1. K2ThGeSeS3 in Pm: DD-r²SCANH+SOC calculated bandgap energy 2.8 eV
2. Zr2Ir in I4/mcm, +1.5% shear strain between [100] and [001]: DFT-PBEsol lowest zone-center optical phonon frequency (negative if imaginary) 73.40 1/cm
3. Ni4ZnAs3 in P-6m2: DFT-PBEsol bulk modulus B 151 GPa
4. Mo₂AlRh in Pmm2: AM05 formation energy per atom -0.2 eV per atom